First-principles data

r2SCAN run on Cu5Au2Al2 (space group C2/m) finished: real relative permittivity (n² − k²) at 633 nm = -14, imaginary part of the dielectric function at 633 nm = 14
r2SCAN run on AuCu3-type ScPd3 finished: real relative permittivity (n² − k²) at 633 nm = 26, imaginary part of the dielectric function at 633 nm = 22
r2SCAN run on SrMgSn2 (space group #62) finished: real relative permittivity (n² − k²) at 633 nm = 11, imaginary part of the dielectric function at 633 nm = 20
r2SCAN run on Sc4MgIr5 (space group #123) finished: real relative permittivity (n² − k²) at 633 nm = -9.6, imaginary part of the dielectric function at 633 nm = 14
r2SCAN+rVV10 run on TaNiS5 (space group #63) finished: real relative permittivity (n² − k²) at 633 nm = 4.6, imaginary part of the dielectric function at 633 nm = 13
r2SCAN run on Sr2Ag4In5 (space group #71) finished: real relative permittivity (n² − k²) at 633 nm = -12, imaginary part of the dielectric function at 633 nm = 20
r2SCAN run on TaPd2Pt (space group #119) finished: real relative permittivity (n² − k²) at 633 nm = 15, imaginary part of the dielectric function at 633 nm = 24
r2SCAN run on Sc4Pd2CuIn (space group R-3m) finished: real relative permittivity (n² − k²) at 633 nm = -0.78, imaginary part of the dielectric function at 633 nm = 7.6